DFT results

DFT-PBE run on PbSc2ZnO6 (space group P-6m2), fixed ZnIn2PbO6 cell finished: mean nearest-neighbour distance = 2.109 angstrom, average Sc-site bond length (7 nearest neighbors) = 2.345 angstrom